{"formula": "NbZr2CN2", "sg": "Imm2", "xc": "optB88-vdW", "atomic volume [Å³ per atom]": 12.1}
{"formula": "Au2NiSn3", "sg": "R-3c", "xc": "SevenNet-0 (machine-learned potential)", "atomic volume [Å³ per atom]": 21.7}